At the PBEsol level, ScW (space group P4/nmm) shows a D(E) averaged from about 0.2 eV below to about 0.2 eV above E_F of 0.823 states/eV per atom and an average Fermi velocity of 3.282 10⁵ m/s.
At the SOGGA level, the SrLa5Ag6(010) surface (space group Cmmm) (8.0 Å thin film) shows a D(E) averaged from about 0.2 eV below to about 0.2 eV above E_F of 1.161 states/eV per atom.
According to PBEsol, the (100) surface of NiAl2 (space group Immm) (7.8 Å film) has a D(E) averaged from about 0.2 eV below to about 0.2 eV above E_F of 0.320 states/eV per atom.
At the r2SCAN level, the (10-10) surface of Mn3Rh2Pt (space group P-3m1) (11.1 Å film) shows a D(E) averaged from about 0.2 eV below to about 0.2 eV above E_F of 0.592 states/eV per atom, a spin polarization around the Fermi energy of 46.89 % and a maximum atom-resolved spin moment of 4.334 μB.
At the r²SCAN+SOC level, the AuAg4(110) surface (space group I4/mmm) (4.1 Å thin film) shows a D(E) averaged from about 0.2 eV below to about 0.2 eV above E_F of 0.342 states/eV per atom.
At the r²SCAN+SOC level, the Pd6Ge2S(10-10) surface (space group P-62m) (17.9 Å thin film) shows a D(E) averaged from about 0.2 eV below to about 0.2 eV above E_F of 0.408 states/eV per atom.
According to PBEsol, the orthorhombic PtSi(001) surface (space group Pnma) (11.8 Å thin film) has a D(E) averaged from about 0.2 eV below to about 0.2 eV above E_F of 0.289 states/eV per atom.
According to LDA, the MoCr4(100) surface (space group I4/m) (16.1 Å thin film) has a D(E) averaged from about 0.2 eV below to about 0.2 eV above E_F of 0.931 states/eV per atom.
At the r2SCAN level, the LaPdSn2(100) surface (space group Cmcm) (9.0 Å thin film) shows a D(E) averaged from about 0.2 eV below to about 0.2 eV above E_F of 0.490 states/eV per atom.
At the vdW-DF2 level, Cs2NaTiCl6 (space group Fm-3m) shows a D(E) averaged from about 0.2 eV below to about 0.2 eV above E_F of 0.769 states/eV per atom, a spin polarization around the Fermi energy of 100 % and a maximum atom-resolved spin moment of 0.869 μB.
According to PBEsol, the InGaTe(11-20) surface (space group P3m1) (10.4 Å thin film) has a D(E) averaged from about 0.2 eV below to about 0.2 eV above E_F of 0.355 states/eV per atom.
According to r²SCAN+SOC, TiVMo2N4 (space group P-6m2) has a D(E) averaged from about 0.2 eV below to about 0.2 eV above E_F of 0.402 states/eV per atom.
At the MS-PBEl level, the (001) surface of BaCuSn2 (space group Cmcm) (6.9 Å film) shows a D(E) averaged from about 0.2 eV below to about 0.2 eV above E_F of 0.762 states/eV per atom.
At the LDA level, the CoPtCu2(100) surface (space group I-4m2) (3.7 Å thin film) shows a D(E) averaged from about 0.2 eV below to about 0.2 eV above E_F of 1.231 states/eV per atom, a spin polarization around the Fermi energy of -66.77 % and a maximum atom-resolved spin moment of 1.883 μB.
At the HSE06 level, the Pd5AgZn4(101) surface (space group P4/mmm) (11.4 Å thin film) shows a D(E) averaged from about 0.2 eV below to about 0.2 eV above E_F of 0.224 states/eV per atom.
At the r2SCAN level, the ZrPtZnIn(110) surface (space group F-43m) (9.3 Å thin film) (remark: doubtful) shows a D(E) averaged from about 0.2 eV below to about 0.2 eV above E_F of 0.270 states/eV per atom.
At the PBEsol level, SnTe5 (space group P2/m) shows a D(E) averaged from about 0.2 eV below to about 0.2 eV above E_F of 0.476 states/eV per atom.
At the r2SCAN level, the Y2ScZn(110) surface (space group P4mm) (12.1 Å thin film) shows a D(E) averaged from about 0.2 eV below to about 0.2 eV above E_F of 1.393 states/eV per atom.
According to PBEsol, the Sn3P4(11-20) surface (space group R-3m) (10.2 Å thin film) has a D(E) averaged from about 0.2 eV below to about 0.2 eV above E_F of 0.323 states/eV per atom.
According to LDA, the (110) surface of MoCoGe4 (space group Pmc21) (9.5 Å film) has a D(E) averaged from about 0.2 eV below to about 0.2 eV above E_F of 0.517 states/eV per atom.
At the WC level, the (010) surface of Ca2Fe2Ge2N (space group C2/m) (7.9 Å film) shows a D(E) averaged from about 0.2 eV below to about 0.2 eV above E_F of 0.766 states/eV per atom.
At the r2SCAN level, the (100) surface of SrAg2GaS4 (space group I-42m) (16.8 Å film) (remark: doubtful: the cells may differ in a second way, such as a distortion that only some of them made, so their differences needn't come from the stated change) shows a D(E) averaged from about 0.2 eV below to about 0.2 eV above E_F of 0.374 states/eV per atom.
According to r²SCAN+SOC, the NbRhAu(110) surface (space group I4mm) (4.7 Å thin film) has a D(E) averaged from about 0.2 eV below to about 0.2 eV above E_F of 0.768 states/eV per atom.
According to r²SCAN-L, Pt5Pd (space group P4/mmm) has a D(E) averaged from about 0.2 eV below to about 0.2 eV above E_F of 1.874 states/eV per atom.
According to mBEEF, NiCu2 (space group P-3m1) has a D(E) averaged from about 0.2 eV below to about 0.2 eV above E_F of 0.570 states/eV per atom and an average Fermi velocity of 5.010 10⁵ m/s.
According to r2SCAN, the (010) surface of Y2Ni2Ga (space group Immm) (10.6 Å film) has a D(E) averaged from about 0.2 eV below to about 0.2 eV above E_F of 0.797 states/eV per atom.
According to LDA (VWN), the V6Mo(11-20) surface (space group R-3) (16.7 Å thin film) has a D(E) averaged from about 0.2 eV below to about 0.2 eV above E_F of 1.500 states/eV per atom.
At the optB88-vdW level, the (001) surface of CaAg4P2 (space group P42/mnm) (8.2 Å film) shows a D(E) averaged from about 0.2 eV below to about 0.2 eV above E_F of 0.334 states/eV per atom.
At the HISS level, the CoPd3Ni4(100) surface (space group I4/mmm) (3.7 Å thin film) (remark: doubtful: the cells may be in different spin or electronic states, so their differences needn't come from the stated change) shows a D(E) averaged from about 0.2 eV below to about 0.2 eV above E_F of 0.215 states/eV per atom, a spin polarization around the Fermi energy of 6.01 % and a maximum atom-resolved spin moment of 1.923 μB.
According to HSE06, Y3NiCu2Al3 (space group P-62m) has a D(E) averaged from about 0.2 eV below to about 0.2 eV above E_F of 0.571 states/eV per atom.
According to r²SCAN+SOC, the Au2CuSn3(010) surface (space group Cmcm) (11.2 Å thin film) has a D(E) averaged from about 0.2 eV below to about 0.2 eV above E_F of 0.446 states/eV per atom.
According to HSE06, the Co5CuGa4(110) surface (space group P4/mmm) (6.0 Å thin film) has a D(E) averaged from about 0.2 eV below to about 0.2 eV above E_F of 0.200 states/eV per atom, a spin polarization around the Fermi energy of 20.61 % and a maximum atom-resolved spin moment of 1.823 μB.